Computed values

Q: What does RPBE on rescaled rev-vdW-DF2 geometries give for atomic oxygen occupying a subsurface interstice of silicon/titanium-terminated Ti5Si3(0001) (O coverage 10.4 atoms/nm² (5 per cell), most weakly bound atom at its most stable site 2.15–4.3 Å below the surface, the rest staying adsorbed) (remark: the same calculation in rev-vdW-DF2 missed its lab check on pure metals; reference state: metastable, as a structure with one of the layer's atoms under the surface lies lower)?
A: The energy relative to adsorbed O is -1.84 eV.